Computed values

red lead [P42/mbc], n-type conduction / r2SCAN + SOC / Seebeck coefficient S at room temperature and doping concentration 1e+18 cm⁻³ -373 uV/K / Seebeck coefficient S at room temperature and doping concentration 1e+19 cm⁻³ -186 uV/K / Seebeck coefficient S at room temperature and doping concentration 1e+20 cm⁻³ -57 uV/K
AgAlGeO4 [I-4], evaluated at temperature T = 600 K / DFT-r2SCAN / intragranular κ_lat along the a axis (grain size 100 nm) 1.5 W/(m·K) / lattice thermal conductivity κL of an individual 100 nm crystallite along the b axis 1.5 W/(m·K) / κL ∥ c (within one 100 nm grain) 1.2 W/(m·K)
MgNiSiO4 olivine, evaluated at temperature T = 300 K / r2SCAN+U / lattice heat conductivity 10 W/(m·K) / kL (no isotope scattering) 11 W/(m·K) / lattice thermal conductivity κL for 100 nm grains 6.8 W/(m·K) / phonon thermal diffusivity 3.7 mm²/s / isochoric heat capacity Cv 2.78 MJ/(m³ K) / heat-capacity-weighted anharmonic linewidth (% of frequency) 1.3
Ti3NbN4 [Pm-3m] / DFT-r2SCAN / superconducting gap Δ 4.0 meV / relative variation of the superconducting energy gap Δ 43 % / London penetration length 35 nm / coherence length 19 nm / phonon-enhanced Sommerfeld coefficient 18 mJ/(K² mol of formula units) / DOS at EF summed over both spin channels 0.43 per eV per atom